First-principles data

compound, space group, system, theory, remark, result
monoclinic SnTa2Te6, C2/m, -, optB86b-vdW, -, average DOS within approximately ±0.4 eV of the Fermi level 0.504 states/eV per atom
rhombohedral Ni2Co6Ti3Sc, R3m, -, PBEsol, -, volume 12.1 Å³/atom
Nb4GaC3, P63/mmc, -, MN15-L, -, average DOS within approximately ±0.4 eV of the Fermi level 0.281 states/eV per atom
orthorhombic Cu2Au2NiCo3N2, Fmmm, -, r²SCAN, -, magnetic moment 0.49 μB per atom
TaNb3C5, Cm, -, PET-OMat-S (machine-learned potential), -, Hill-averaged shear modulus GH 152.4 GPa; Young's modulus E in the Hill approximation 376.5 GPa; highest Γ-point phonon frequency of the simulation cell 676.0 cm-1; Ta4C5–Nb4C5 mixing energy (I4/m endmembers as reference) 0.886 meV atom⁻¹; Poisson's ratio (Voigt–Reuss–Hill average) 0.235; longitudinal acoustic velocity (polycrystalline average) 7.494 km s⁻¹
cubic VAlO4, F-43m, "ruthenium atom occupying a vanadium lattice site, 1 of 4 replaced", HSE06, -, computed E_gap (HOMO-LUMO) 2.044 eV; total magnetization of the cell 1 Bohr magnetons; max. atomic spin moment ms 0.509 Bohr magnetons
tetragonal Cd2GeSe4, I-4, "neutral antisite cadmium on the germanium sublattice, cell size N_atoms = 35", LDA, "doubtful: the moment doesn't fit the electron count, so bands are partly filled on this k-mesh", total magnetization of the cell 0.605 Bohr magnetons; max. atomic spin moment ms 0.083 Bohr magnetons
tetragonal Zn4NiMg5, P4/mmm, "(110) slab, t_film = 9.0 Å", r²SCAN, doubtful: two programs disagree under PBEsol, film thickness (nucleus to nucleus) 7.337 angstrom; minimum nearest-neighbour distance 2.558 angstrom
MoSi2-type AlAu2, -, "germanium atom occupying an aluminum lattice site, 1 of 16 replaced", r²SCAN, -, substitution energy E_sub 1.62 eV
monoclinic Ca4BaTeSe4, C2/m, -, HSE06, -, volume 29.4 Å³/atom
NiAs-type NiPo, -, "(10-10) slab, t_film = 14.4 Å", PBEsol, -, average DOS within approximately ±0.2 eV of the Fermi level 0.666 states/eV per atom
monoclinic WTi4, P21/m, "(010) slab, t_film = 4.6 Å", HISS, -, work function Φ 4.54 eV
Ga7P3As4, R3m, "neutral Ga vacancy (site 5 of 7), 42-atom cell, from the pure elements", LDA, doubtful: it includes the strain energy of another functional's geometry, defect formation enthalpy ΔHf 4.43 eV
tetragonal ScTbGe, I4/mmm, -, HSE12s, -, computed band gap 0.00 eV
tetragonal Ni8AuPdV2, P-4m2, -, r²SCAN, -, volume 11.8 Å³/atom
orthorhombic SnInNi2, Pmm2, "neutral vacant tin site (site 3 of 3), 24-atom supercell, referenced to the pure elements", BEEF-vdW, doubtful: it includes the strain energy of another functional's geometry, defect formation enthalpy ΔHf 1.16 eV
hexagonal Bi2ZnSr6, P-62m, "(10-10) slab, t_film = 22.9 Å", HSE06, -, computed band gap 0.00 eV
beta1-Cu3Al, Fm-3m, "Rh substituting for Cu (next to 8 Cu), 1 in 24", LDA, -, average DOS within approximately ±0.4 eV of the Fermi level 0.263 states/eV per atom
triclinic ordered Sn0.4Ge0.2Si0.4, P-1, -, r²SCAN, -, average DOS within approximately ±0.4 eV of the Fermi level 0.067 states/eV per atom
CsCl-type CdLu, Pm-3m, "(110) slab, t_film = 12.8 Å", PBEsol, -, surface energy γ 1.18 J m⁻²
monoclinic Sc5MgN6, C2/m, "(010) slab, t_film = 14.2 Å", r2SCAN+rVV10, -, surface energy γ 3.08 J m⁻²
hexagonal AlPt5, P-62m, "(10-10) slab, t_film = 12.4 Å", r²SCAN, -, average DOS within approximately ±0.2 eV of the Fermi level 0.985 states/eV per atom
Re3Cl8F, P1, close pair, HSE06, doubtful: it includes the strain energy of another functional's geometry, binding energy Eb of the defect pair (negative for attraction) -0.362 eV
trigonal HfCrCN, P3m1, "neutral vacant carbon site (site 2 of 3), cell size N_atoms = 48", PBEsol, -, average DOS within approximately ±0.4 eV of the Fermi level 0.513 states/eV per atom; spin polarization near EF 46.20 %; total magnetization of the cell 23.32 Bohr magnetons; max. atomic spin moment ms 2.087 Bohr magnetons